Computed values

With SevenNet-l3i5 (machine-learned potential), we obtain for ordered Al$_{0.75}$Ga$_{0.25}$SbO$_{4}$ (C2) an energy of mixing from GaSbO4 and AlSbO4 in the Pnc2 structure of 0.479 meV/atom.